Calculated properties

At the r2SCAN meta-GGA level, Cd₂Hg₄S₃Se₃ [No. 8] (-0.8% equibiaxial strain in (100)) shows a lattice constant a of 18.78 Å, a lattice constant b of 4.249 Å, a lattice constant c of 8.496 Å, a density of 6.841 g/cm³, a mean distance to the nearest neighbour of 2.594 Å and a shortest distance from Cd to its first shell of neighbours of 2.552 Å.